Calculated properties

crystal & space group & case & theory & remark & result \\
\hline
amorphous In-Zn oxide (In:Zn = 1:1) & - & In atom (bonded to 6 O at 2.10 to 2.32 Å), defect-free, quenched sample 5 & HSE06 on r2SCAN geometries & such values missed their lab check, which had only other elements; a learned potential made the glass & ¹¹⁵In NMR quadrupolar coupling parameter C_Q 177 MHz \\
CoAl & Pm-3m & in biaxial tension in (100), equal strains in the plane, free along its normal & r²SCAN & run without spin, though a magnetic state lies lower at the highest stress; past the first instability in r2SCAN & mean in-plane true stress σ$_{∥}$ (biaxial ε = 18%) 35.6 GPa; mean in-plane true stress σ$_{∥}$ (biaxial ε = 20%) 35.8 GPa; mean in-plane true stress σ$_{∥}$ (biaxial ε = 22%) 35.2 GPa; mean in-plane true stress σ$_{∥}$ (biaxial ε = 24%) 34.3 GPa \\
amorphous In-Ga-Zn-O (In:Ga:Zn = 5:1:6) & - & O atom (neighbours Zn at 1.94 Å (which has 4 O), Zn at 2.08 Å (5 O), In at 2.12 Å (6 O)), no defects, quench #7, broadening = 1 eV, energy calibrated to expt. ZnO peak & LAK with a full core hole on r2SCAN geometries & not checked against measurements; a learned potential made the glass & oxygen K-edge photoabsorption cross section at peak 1 of 4 1.20 Mb; O K-edge XAS intensity at the top of peak 2 of 4 (as a cross section) 0.66 Mb; σ$_{peak}$ (O K-edge XAS, peak 3 of 4) 0.60 Mb; O K-edge NEXAFS peak height (absolute cross section, 4th of 4 peaks) 0.40 Mb \\
(100) silicon substrate, originally bare with buckled dimers in a p(2×2) pattern, that has taken up 1.7 × 10¹⁴ H atoms cm⁻² & - & recoil ejection of H from the surface, one trajectory with 3.689 eV imparted along the outward normal to the topmost atom, H, held to the surface by 1 H-Si bond, 1.18 nm² surface cell at 0 K & r2SCAN molecular dynamics & - & hydrogen height increase Δh at 2.14 fs 0.53 Å; hydrogen height increase Δh at 4.95 fs 1.05 Å; hydrogen height increase Δh at 9.16 fs 1.56 Å; hydrogen height increase Δh at 15.16 fs 2.06 Å \\
amorphous In-Ga-Zn oxide (In:Ga:Zn = 2:3:1) & - & O atom (bonded to 2 In and 2 Ga; 3.85 Å from the defect) at interstitial H (charge +1; as a hydroxyl; nearest metals Ga at 2.4 Å, Ga at 2.5 Å, In at 2.7 Å, Ga at 2.9 Å and Ga at 3.0 Å) & LAK on r2SCAN geometries & such values missed their lab check; a learned potential made the glass & ¹⁷O NMR quadrupolar coupling parameter C_Q 1.74 MHz \\
clean InAs(001)-β2(2×4) & - & reaction SiH4(g) → SiH3* + H* (dissociative adsorption; SiH3 goes to the As atom and H to the In atom) at a threefold atom at the trench's edge and the dimer atom that it bears (bare In and bare As), 2.96 nm² cell & r2SCAN+rVV10 & - & d(Si–As) at the TS (bond formed) 2.64 Å; d(H–In) at the TS (bond formed) 1.93 Å; d(Si–H) at the TS (bond cleaved) 1.73 Å; lower bound on the imaginary frequency of the transition state 392 cm^-1 \\
a-GeS$_{2}$ & - & reaction S-S + HCl → S-Cl + H-S of one molecule with one S-S bond, single bond picked as typical, 2.06 Å, attacked S with S/Ge neighbour counts 1/1, leaving S with S/Ge counts 1/1, angle 95° to the bond & transition-state theory on r2SCAN+rVV10 & not checked against measurements; a learned potential made the glass; other bonds change too; the highest of 2 saddles; no tunnelling or back reaction & decadic logarithm of the kinetic prefactor in s⁻¹ with the zero-point vibrational term at 25 °C 13.4; log10 of the first-order rate constant in s⁻¹ at 400 °C for a molecule adjacent to the bond 1.9; log10 per-bond rate (s⁻¹, equilibrated with 1 bar of gas, 400 °C) -4.0; decadic logarithm of the kinetic prefactor in s⁻¹ with the zero-point vibrational term at 400 °C 13.0; log10 of the first-order rate constant in s⁻¹ at 900 °C for a molecule adjacent to the bond 6.5; log10 per-bond rate (s⁻¹, equilibrated with 1 bar of gas, 900 °C) 0.5 \\
amorphous In-Ga-Zn oxide (In:Ga:Zn = 1:3:2) & - & H atom (neighbours Ga at 1.58 Å (which has 4 O), Zn at 2.09 Å (4 O); nearest O at 2.66 and 2.70 Å) at an O vacancy with one H 3.6 Å away (charge 0; as H on metal; the missing O was bonded to 1 Ga and 3 Zn; the metals nearest to the vacant site are Zn at 1.4 Å, Ga at 1.8 Å, Ga at 3.2 Å, Zn at 3.4 Å and Ga at 3.6 Å) & r²SCAN & a learned potential made the glass; this form is never the stable one in HSE06 & s-orbital spin population in the atom's PAW sphere 0.000 electrons \\
rutile TiO$_{2}$ & #136 & substitutional silver on the titanium site, charge -2, spin 1/2, about C2h symmetry, nucleus: O with 2 Ti at 1.85 Å and 1 Ag at 2.12 Å, 2.12 Å from the atom with the most spin, mean of 2 alike & HSE & - & p-orbital spin population in the atom's PAW sphere 0.037 electrons \\
TiC & Fm-3m & Sc migration by the vacancy mechanism, on Ti's site, paired with a vacancy of Ti & optB86b-vdW on r2SCAN geometries & not checked against measurements & E$_{b}$(solute–vacancy), with E$_{b}$ > 0 for attraction 0.41 eV \\
TiN & #225 & migration of the carbon interstitial, in its equilibrium configuration C kicks out a host N atom and occupies its site & RPBE on rescaled r2SCAN geometries & not checked against measurements; a lower path may have been missed & E$_{m}$ (3D diffusion, without ZPE) 1.71 eV; activation energy for three-dimensional migration including r2SCAN zero-point energy 1.69 eV \\
reaction Cu(hfac)2(g) + chd(g) → Cu(s) + 2 Hhfac(g) + C6H6(g) & - & Hhfac: hexafluoroacetylacetone (enol), chd: 1,3-cyclohexadiene, hfac: hexafluoroacetylacetonate & r2SCAN+rVV10//rev-vdW-DF2 & this method missed its lab check, putting depositions too far uphill & reaction energy from total electronic energies -0.92 eV; reaction free energy ΔG(T = 200 °C, p$_{i}$ = 1 bar for each gas) -1.79 eV; reaction free energy ΔG(T = 300 °C, p$_{i}$ = 1 bar for each gas) -1.95 eV; reaction free energy ΔG(T = 400 °C, p$_{i}$ = 1 bar for each gas) -2.12 eV \\
a-SiC:H (42 at.% H, Si$_{40}$C$_{44}$H$_{60}$) & - & reaction Si-H + H2S → Si-SH + H2 of one molecule with one Si-H bond, at one 1.49 Å bond picked for a low product, with the attacked Si bonded to 1 H and 3 C, and the leaving H to 1 Si, with the molecule beside it, before it reacts & r2SCAN+rVV10 & the glass is a bond-switching model & internuclear distance r between the attacked silicon and the leaving hydrogen 1.47 Å; distance between the attacked Si and the S of the molecule 3.49 Å; separation of the migrating hydrogen from the molecule-derived sulfur 1.35 Å; H···H separation (leaving atom to transferred atom) 2.36 Å \\
(0001) surface of LaF$_{3}$ & - & reaction La(CF3COO)* + 2 F* → La vacancy + LaF2(CF3COO)(g) at a top La atom (originally bonded to 9 F), simulation cell with a 1.33 nm² cross-section parallel to the surface & HSE06-D3(BJ)//r2SCAN+rVV10 & not checked against measurements & energy to desorb the etch product 5.82 eV \\
α-Al$_{2}$O$_{3}$ & - & fluorine–zirconium complex ($\mathrm{F_{O}}$–$\mathrm{Zr_{Al}}$), charge +1, spin 1/2, about C1 symmetry, nucleus: F with 2 Al at 1.79 to 1.98 Å and 1 Zr at 2.12 Å, part of the defect, 2.12 Å from the atom with the most spin & DD-PBE0 on HSE06 geometries & - & Fermi contact hyperfine constant for ¹⁹F 143 MHz; anisotropic ¹⁹F hyperfine constant b (A∥ = a + 2b) 56.5 MHz; net unpaired spin inside the atomic Voronoi polyhedron 0.075 electrons \\
indium gallium oxide (amorphous, 2 In per 1 Ga) & - & O atom (bonded to 3 In and 1 Ga; to 2 In and 1 Ga without the defect; 3.39 Å from the defect) at interstitial H (charge -1; as a hydroxyl; nearest metals Ga at 2.4 Å, In at 2.5 Å, In at 2.7 Å, In at 2.9 Å and In at 3.0 Å) & r²SCAN & such values missed their lab check; a learned potential made the glass; the structure isn't a minimum in HSE06; it may ionize in a larger cell; metals trap two of the electrons, and in HSE06 such forms are almost never as stable as charge +1 & ¹⁷O NMR quadrupolar coupling parameter C_Q -4.34 MHz; quadrupolar asymmetry 0.64 \\
(Si_WV_Se) pair in suspended monolayer 2H-WSe$_{2}$ & - & - & rev-vdW-DF2 & such values missed their lab check & (-/2-) thermodynamic transition level above the valence band edge 2.02 eV; (-/2-) thermodynamic transition level below the conduction band edge -0.42 eV; (-1/-2) transition level referenced to vacuum -3.29 eV \\
InP & F-43m & ordered alloy with Mn on 1 of 8 In sites, neutral In7MnP8 cell of symmetry F-43m, in tension along [111], other stresses relaxed & r²SCAN & - & net magnetic moment M per 16-atom cell at tensile strain ε = 0% 4 μB; net magnetic moment M per 16-atom cell at tensile strain ε = 1% 4 μB; net magnetic moment M per 16-atom cell at tensile strain ε = 2.5% 4 μB; net magnetic moment M per 16-atom cell at tensile strain ε = 5% 4.01 μB; net magnetic moment M per 16-atom cell at tensile strain ε = 7.5% 4.04 μB; net magnetic moment M per 16-atom cell at tensile strain ε = 10% 4.08 μB \\
complex of added F and an N dangling bond (two Si nearest neighbors) in the vicinity of the Si$_{2}$N$_{2}$O/Si(001) interface & - & 4.6 Å into the a-Si$_{2}$N$_{2}$O from interface 1 & HISS & one site in one model; the site was built around H, so may be tight; a lower structure may be missing; not checked against measurements & energy change on passivation, with atoms exchanged with F$_{2}$ molecules and the Fermi level at the centre of the silicon band gap (negative if energy is released) -1.12 eV; energy change on passivation by HF, giving off 1/2 H$_{2}$, with the Fermi level at the centre of the silicon band gap (negative if energy is released) 1.92 eV \\
ZrO$_{2}$ in the tetragonal P42/nmc structure with Nd replacing 6.25% of the cations, charge-balanced by vacancies on 1.56% of the O sites & - & +2% biaxial strain relative to the polar phase's (111) plane, lowest-energy orientation for this phase, one Zr$_{30}$Nd$_{2}$O$_{63}$ SQS cell & GGA-PBEsol & the same calculation in r2SCAN+rVV10 missed its lab check; the tetragonal cell is distorted, and is tetragonal only on average & energy referenced to the polar Pca21 film -14.1 meV per formula unit \\
amorphous In-Ga-Zn oxide (In:Ga:Zn = 1:3:6) & - & Zn atom (bonded to 4 O; 2.28 Å from the defect) at interstitial H (charge -1; as a hydroxyl; nearest metals Zn at 2.3 Å, Zn at 2.3 Å, Zn at 2.6 Å, Zn at 2.7 Å and In at 2.8 Å) & LAK on r2SCAN geometries & such values missed their lab check; a learned potential made the glass; metals trap two of the electrons, and in HSE06 such forms are almost never as stable as charge +1 & C_Q (e²qQ/h) of ⁶⁷Zn 24.2 MHz \\
a Si dangling bond (backed by two Si and one O) near the interface of SiO2 on Si(001) & - & 1.2 Å into the Si from interface 1, total charge 0, reaction: Si-H → bare Si + H on a nearby anion & RPBE + transition-state theory with a kT/h prefactor & one path at one site in one model; the same calculation in HSE06 missed its lab check & common logarithm of the forward rate coefficient in s⁻¹, with zero-point correction, at 125 °C -19.0; common logarithm of the forward rate coefficient in s⁻¹, with zero-point correction, at 400 °C -5.7 \\
Se vacancy near the amorphous Al$_{2}$O$_{3}$/monolayer WSe$_{2}$ interface & - & 1.6 Å into the monolayer WSe2 from interface 1, at a site bonded to 3 W, Fermi level at the VBM of monolayer WSe2, against trigonal Se & HSE06+D3(BJ) & one site in one model; includes a wider rearrangement of the stack; not checked against measurements & formation energy of the 0 charge state 3.72 eV; formation energy of the -2 charge state 6.81 eV \\
HfSiO$_{4}$ & #141 & substitutional titanium on the hafnium site, total spin moment of 1 μB in the -1 charge state and 2 μB in the -2 charge state & HISS & the carrier changes its orbital on the way; from an extrapolated curve; such barriers missed their lab check, and real ones can be far lower & height of the crossing point above the initial-state minimum in the configuration coordinate diagram, electron capture at q = -1 0.00 eV \\
α-cristobalite SiO$_{2}$(101) surface with 4.9 single silanol groups/nm² & - & reaction O-Al(iBu)2* → O-AlH(iBu)* + Me2C=CH2 (β-hydride elimination; following O-H* + Al(iBu)3 → O-Al(iBu)2* + isobutane; the grafted Al is bonded to one O and one OH of the surface), calculated in a cell of 1.63 square nanometers & HSE06-D3(BJ)//r2SCAN+rVV10 with a CCSD(T) cluster correction & not checked against measurements & energy of the separated products relative to the initial state 2.02 eV; reaction energy with the products still adsorbed 1.29 eV; ΔE for desorption of the volatile product 0.73 eV \\
Re_Ru in a-Ru$_{50}$Ti$_{50}$ & - & average over sites & r²SCAN & this method missed its lab check; a learned potential made the glass; sites were chosen for an easy hop of the host's atom & ΔQ relative to Ru self-diffusion (ΔE$_{m}$ − E$_{b}$, vacancy mechanism, E$_{b}$ > 0 for attraction) 0.02 eV \\
the gas-phase insertion InCl3 + GeH2 → In(GeH2Cl)Cl2 & - & - & ωB97M-V//ωB97X-D3(BJ) & - & molar reaction enthalpy Δ$_{r}$H at T = 298 K -178.3 kJ/mol; reaction Gibbs energy Δ$_{r}$G at 100 °C and 1 bar -124.9 kJ/mol; reaction Gibbs energy Δ$_{r}$G at 200 °C and 1 bar -109.8 kJ/mol; reaction Gibbs energy Δ$_{r}$G at 300 °C and 1 bar -94.6 kJ/mol; reaction Gibbs energy Δ$_{r}$G at 400 °C and 1 bar -79.6 kJ/mol \\
a-As$_{2}$Se$_{3}$ & - & one CO2 molecule, lowest-energy interstitial site of one cell, centre 2.37 Å from the nearest pristine host atom, shortest contact with the host O···As 2.97 Å & PBE0-D3(BJ) on r2SCAN+rVV10 geometries & not checked against measurements; a learned potential made the glass & insertion energy (from the gas phase, negative when bound) -0.10 eV \\
the gas-phase protolysis PtF6 + CH3OH → Pt(CH3O)F5 + HF & - & - & r2SCAN-D4//ωB97X-D3(BJ) & the same calculation in ωB97M-V missed its lab check on activation energies; strong spin-orbit coupling is left out & enthalpy of the activated complex at 298 K relative to the separated-reactant asymptote (triplet route, elementary step 2 of 2) -1.6 kJ/mol \\
amorphous In-Zn oxide (In:Zn = 1:5) & - & O atom (bonded to 2 In and 2 Zn; 3.17 Å from the defect) at an O vacancy holding one H (charge +1; as H on metal; the missing O was bonded to 2 In and 2 Zn; nearest metals Zn at 2.0 Å, In at 2.2 Å, Zn at 2.3 Å, In at 2.4 Å and In at 2.8 Å) & HSE06 on r2SCAN geometries & such values missed their lab check; a learned potential made the glass & ¹⁷O NMR quadrupolar coupling parameter C_Q -2.65 MHz \\
reaction H2* → 2 H* on Al-terminated γ-TiAl(110) precovered with 4.4 N(CH3)2 per nm² & - & 1.37 nm² of surface per periodic cell & harmonic transition-state theory on RPBE//rev-vdW-DF2 & the saddle is mainly another motion than the bond's breaking & log10 of the reverse rate constant in s⁻¹ at 300 °C, per site at unit coverages -4.6; base-10 logarithm of the reaction probability per incident gas molecule at 300 °C, if not blocked by the layer -9.4 \\
bixbyite In$_{2}$O$_{3}$ & #206 & substitutional palladium on the indium site, 6-fold O-coordinated In site, mean distance 2.18 Å, total magnetic moment 0 μB for q = +1 and 1 μB for q = 0 & HISS & the carrier changes its orbital on the way; the host also self-traps holes; such barriers missed their lab check, and real ones can be far lower & classical activation energy for hole capture at charge 0, from the CC diagram 0.27 eV; Marcus barrier height for hole trapping at the defect with charge 0 0.23 eV \\